Computed values

[DFT-PBEsol] NaBiTi2O6 (Imm2, no. 44), lattice fixed to that of NaBiHf2O6 (remark: without LO-TO splitting): highest Γ-point phonon frequency = 760 cm⁻¹